DFT results

Mg_Ru at the Σ5 (310)[001] STGB of CsCl-type RuAl, substituting on the most open Ru site, one solute atom per 0.84 nm² by r²SCAN (remark: not checked against measurements) => segregation energy relative to a substitutional site in bulk RuAl (negative = favorable segregation) -1.07 eV